Simulation summary

* α-cristobalite SiO2(101) with 4.9 NH2 per nm², etch step (*O)2Si(OH)2 + H2O(g) + H2O(g) → (*O)Si(OH)3 + *OH + H2O(g) (H2O breaking the Si-O back bond, with a second H2O as the proton's relay; once the site has reacted with 1 H2O), 1.63 nm² cell: RPBE//r²SCAN+rVV10 (remark: not checked against measurements; the surface is metastable, as it has a lower form) co-adsorption energy of the two reactant molecules (negative if bound) -0.31 eV, ΣE(isolated products) − ΣE(isolated reactants) 0.53 eV, net energy change from separated reactants to separated products at the best site located -0.12 eV, reaction energy ΔE_r (free reactants to adsorbed products, desorption excluded) 0.19 eV
* GaAs(110), with one OH on each top Ga and one H on each top As, etch step *Ga + *OH + HF(g) + NH3(g) → *Ga-F + H2O(g) + NH3(g) (HF turning OH into H2O, with NH3 as the proton's relay), 1.35 nm² cell: ωB97M-V//r²SCAN+rVV10 (remark: not checked against measurements; the surface is metastable, as it has a lower form) co-adsorption energy of both molecules before reaction (negative if bound) -1.18 eV, energy change of reaction, separated reactants to products after desorption -0.38 eV, energy of the adsorbed products relative to the separated reactants, before desorption -1.51 eV, energy to desorb both gaseous products 1.14 eV